formula	space group	functional	result
hexagonal TiPdGe	P-62m	r2SCAN	avg. Bader vol. (Ti) 10.8 Å³; avg. Bader vol. (Pd) 18.4 Å³; avg. Bader vol. (Ge) 17.5 Å³
orthorhombic Sc3GaN	Cmcm	r2SCAN	volume 16.9 Å³ per atom